Computed values

[DFT-PBEsol] Ta4Ni3 (P6/mmm): DOS within ~0.4 eV of EF = 0.911 states/eV per atom, Hill shear modulus = 125.5 GPa, polycrystalline Young's modulus (Hill) = 318.4 GPa, elastic stiffness coefficient c11 = 425.2 GPa, elastic stiffness coefficient c12 = 135.3 GPa, elastic stiffness coefficient c13 = 121.7 GPa
[DFT (LDA)] PtGe2 (Pnnm): DOS within ~0.4 eV of EF = 0.367 states/eV per atom
[DFT-PBEsol] TaNbPd (P4/nmm): DOS within ~0.4 eV of EF = 0.757 states/eV per atom
[rVV10] Ta2Se (P4/nmm): DOS within ~0.4 eV of EF = 0.598 states/eV per atom
[DFT-PBEsol] Mo2WRu3Ni6 (C2/m): DOS within ~0.4 eV of EF = 0.887 states/eV per atom, Hill shear modulus = 132.5 GPa, polycrystalline Young's modulus (Hill) = 343.9 GPa, highest Γ-point phonon frequency of the simulation cell = 259.8 cm⁻¹, energy of mixing ΔE_mix (reference states: WRuNi2 and MoRuNi2, both in space group P4/mmm) = -0.516 meV per atom, Poisson's ratio from the Hill-averaged bulk and shear moduli = 0.298
[WC] Ga4Al2BSb7 (R3m): DOS within ~0.4 eV of EF = 0.056 states/eV per atom
[DFT-HSE06] TiIn (Pmma): DOS within ~0.4 eV of EF = 0.669 states/eV per atom
[r2SCAN+D3(BJ)] MgAl (Pmmm): DOS within ~0.4 eV of EF = 0.388 states/eV per atom, Drude plasma energy ħω_p averaged over directions = 9.501 eV, (ρλ)_avg over directions = 7.390 10⁻¹⁶ Ω m²